Task: estimate the ωB97X-D3(BJ) result for the gas-phase ligand exchange SiF3CH3 + Al(CH3)3 → SiF2(CH3)2 + Al(CH3)2F.
Answer: Si–F interatomic distance for the bond that reacts in the first reactant 1.58 Å, Mayer bond order of the first reactant's reacting silicon–fluorine bond 1.15, Hirshfeld stockholder charge of the first reactant's silicon atom 0.59 e, length of the reacting Al–C bond in the second reactant 1.96 Å, MBO of the reacting Al–C bond in reactant 2 1.05 and Al Hirshfeld charge (reactant 2) 0.59 e